Formula, Symmetry, System, Method, Remark, Surface formation energy [J/m2]
Hf4CN, Cmmm, "(010) surface, 3.8 Å film", DFT (PBEsol), -, 2.32
ordered CaSe0.8Te0.2, "I4/m, #87", "(001) facet, slab thickness = 9.0 Å", PET-MAD-S 1.6 (machine-learned potential), -, 0.40
ScGe2, Cmcm, "(001) surface, 3.8 Å film", DFT (r2SCAN), -, 0.93
BaLa3, "P4/mmm, #123", "(110) facet, slab thickness = 13.1 Å", HISS, doubtful: it includes the strain energy of another functional's geometry, 0.53
TaNiP, "Pnma, #62", "(010) facet, slab thickness = 5.3 Å", HISS+SOC, doubtful: it includes the strain energy of another functional's geometry, 2.60
YAu3, "Pmmn, #59", "(001) facet, slab thickness = 10.2 Å", DFT (PBEsol), -, 1.38
Fe2Pd8Sb, "C2/m, #12", "(001) facet, slab thickness = 11.8 Å", DFT (r2SCAN), -, 1.84
ordered In0.2Ga0.8Sb, "Imm2, #44", "(010) facet, slab thickness = 10.9 Å", hybrid DFT (HSE06), -, 0.53
FeCoPt, "Imm2, #44", "(100) facet, slab thickness = 3.9 Å", DFT (r2SCAN), doubtful: it includes the strain energy of another functional's geometry, 2.14
ScCoC2, "P4/nmm, #129", "(100) facet, slab thickness = 11.6 Å", DFT-LDA, doubtful: it includes the strain energy of another functional's geometry, 2.81
ordered In0.4Al0.6P0.6As0.4, "Imm2, #44", "(100) facet, slab thickness = 8.1 Å", MACE-MPA-0 (machine-learned potential), -, 0.62
Ag8Sb, "I4/mmm, #139", "(110) facet, slab thickness = 12.3 Å", WC, doubtful: it includes the strain energy of another functional's geometry, 1.34
In2Ga2PSb3, R-3m, "(11-20) surface, 9.9 Å film", hybrid DFT (HSE06), doubtful: it includes the strain energy of another functional's geometry, 0.47
MgZn2O3, Cc, "(010) surface, 4.8 Å film", hybrid DFT (HSE06), -, 1.23
ZrCu2Ga, P63/mmc, "(10-10) surface, 3.6 Å film", hybrid DFT (HSE06), doubtful: it includes the strain energy of another functional's geometry, 1.98
Sc3Pd2In3, P-62m, "(10-10) surface, 12.8 Å film", optB88-vdW, doubtful: it includes the strain energy of another functional's geometry, 1.50
Ca3MnGa3Ge2, "P-62m, #189", "(10-10) facet, slab thickness = 6.0 Å", hybrid DFT (HSE06), doubtful: it includes the strain energy of another functional's geometry, 1.02
RuB, "I41md, #109", "(110) facet, slab thickness = 9.0 Å", rMS-RPBEl, doubtful: it includes the strain energy of another functional's geometry, 2.85
ordered ScSe0.5S0.5, "R3m, #160", "(11-20) facet, slab thickness = 5.5 Å", DFT (r2SCAN), -, 1.12
SrMnSb2, "P4/nmm, #129", "(100) facet, slab thickness = 6.5 Å", SCAN+rVV10, not the ground state; doubtful: it includes the strain energy of another functional's geometry, 0.98
ordered LaGa0.8Al0.2, "P4/mmm, #123", "(101) facet, slab thickness = 10.9 Å", hybrid DFT (HSE06), doubtful: it includes the strain energy of another functional's geometry, 1.15
Ca2PdAu, "Fm-3m, #225", "(110) facet, slab thickness = 10.0 Å", r2SCAN+SOC, -, 0.72
BiGaTeO6, "P312, #149", "(11-20) facet, slab thickness = 5.2 Å", DFT (r2SCAN), -, 1.12
Ca4Rh2Zn3, "C2/m, #12", "(001) facet, slab thickness = 13.1 Å", SG4, doubtful: it includes the strain energy of another functional's geometry, 0.60
Ru3GaAl2, "Cmmm, #65", "(010) facet, slab thickness = 6.3 Å", DFT (r2SCAN), -, 2.46
Ti6ZnAs2, P-62m, "(10-10) surface, 11.9 Å film", MACE-MPA-0 (machine-learned potential), -, 1.55
CoAu2CuSn4, "P3m1, #156", "(11-20) facet, slab thickness = 6.2 Å", PET-OMat-S (machine-learned potential), -, 0.75
Ca3NiIn3Ge2, "P-62m, #189", "(10-10) facet, slab thickness = 18.9 Å", SG4, doubtful: it includes the strain energy of another functional's geometry, 1.03
MgLaY, I4mm, "(100) surface, 7.5 Å film", DFT (r2SCAN), -, 0.89
Ba2Mg6Sn3, P-62m, "(10-10) surface, 15.1 Å film", DFT (PBEsol), -, 0.59
LiMgPdSn-type TiFeCoSn, -, "(110) facet, slab thickness = 4.2 Å", PBEsol+SOC, doubtful: it includes the strain energy of another functional's geometry, 1.94
Sc4Pt3Ga, "R-3m, #166", "(11-20) facet, slab thickness = 6.9 Å", PET-OMat-S (machine-learned potential), -, 1.09